Computed values

V_O + 2 H near the a-La2O3/a-SiO2 interface, in the amorphous SiO2, 1.6 Å away from interface 1 by r²SCAN (remark: one site in one model; a metastable level in HSE06; the passivant doesn't stay bonded at the defect; the defect moves or rebonds away from this site; an unsure charge correction; its depth differs with its charge; the same calculation in HSE06 missed its lab check) => trap energy ET − EV for the +4/+2 transition, with respect to the a-La2O3 valence band 2.58 eV